formula, symmetry, case, method, result
TiMoPtNi, #47, -, HSE, density of states within about 0.2 eV of the Fermi energy 0.407 states/eV per atom; ⟨vF⟩ 5.575 10⁵ m/s
CaHfN2, #166, -, GGA-PBEsol, density of states within about 0.2 eV of the Fermi energy 0.508 states/eV per atom; ⟨vF⟩ 3.158 10⁵ m/s
Ti3MoC2As2, #156, -, rSCAN, density of states within about 0.2 eV of the Fermi energy 0.236 states/eV per atom
Ti2VSi3, #38, -0.8% (100) biaxial strain, WC, density of states within about 0.2 eV of the Fermi energy 0.631 states/eV per atom
Zr2CoSi2, #12, -, GAM, density of states within about 0.2 eV of the Fermi energy 0.667 states/eV per atom
Cu3Au-type Pt3Sn, -, -, MS0, density of states within about 0.2 eV of the Fermi energy 0.307 states/eV per atom; ⟨vF⟩ 3.370 10⁵ m/s
Zr2Zn2Sn, #65, -, DFT-LDA, density of states within about 0.2 eV of the Fermi energy 0.475 states/eV per atom
TiMoAl, #194, -, SCAN+rVV10, density of states within about 0.2 eV of the Fermi energy 0.515 states/eV per atom
YHfB4, #71, -, GGA-PBEsol, density of states within about 0.2 eV of the Fermi energy 0.201 states/eV per atom; GH 209.4 GPa; Hill Young's modulus EH 474.1 GPa; polarization-averaged intraband plasma energy 5.266 eV; orientationally averaged ρλ figure of merit 13.25 10⁻¹⁶ Ω m²; Hill-averaged Poisson ratio 0.132
BP, #225, -, HSE, density of states within about 0.2 eV of the Fermi energy 0.326 states/eV per atom; ⟨vF⟩ 12.74 10⁵ m/s
ZrV5O3, #157, -, vdW-DF2, density of states within about 0.2 eV of the Fermi energy 0.949 states/eV per atom
CaCu2As2, #164, -, GGA-PBEsol, density of states within about 0.2 eV of the Fermi energy 0.575 states/eV per atom; polarization-averaged intraband plasma energy 4.400 eV; basal-plane Drude plasma energy ħω_p 4.950 eV; intraband plasma energy for polarisation parallel to the c axis 3.011 eV; orientationally averaged ρλ figure of merit 13.30 10⁻¹⁶ Ω m²; in-plane ρ0 × λ (⊥ c) 10.39 10⁻¹⁶ Ω m²